| Compound | Case | Theory | Remark | Lower limit of log10 of the uptake rate on oxidised Mo over that on SiO2 (250 °C) | Upper limit of log10 of the uptake rate on oxidised Mo over that on SiO2 (250 °C) |
|---|---|---|---|---|---|
| amorphous MoO$_3$ slab model of molybdenum native oxide with 4.1 OH/nm² compared to an amorphous SiO$_2$ slab with 4.1 OH/nm² | initial uptake of tricarbonyl(trimethylenemethane)ruthenium after the inhibitor acetic acid (100 Pa; a layer with a one-molecule gap in each cell wherever it stays), precursor gas at 10 Pa | transition-state theory on HSE06-D3(BJ)//r²SCAN+rVV10 (no better than guessing on published processes) | r2SCAN+rVV10 missed its lab check on sticking probabilities; first steps on ideal surfaces, not a film's selectivity; one patch of a glass that a learned potential made; the limits are for a further step that takes 1 s or no time; the reference surface relaxed to a lower form; the slab has a lower form; this approach missed its lab check on selectivity; uptake on oxidised Mo is rough | 1.3 | 6.0 |